When Al4CuPtTi2 (P4/mmm, tetragonal) is calculated with MACE-MPA-0 (machine-learned potential), the mean atomic volume is 14.9 Å3/atom.